We ran r²SCAN on the calcium niobium oxide Ca5Nb4O15 (P-3m1) and found that its NN Nb–O separation is 1.86 Å and its NN Ca–O separation is 2.33 Å.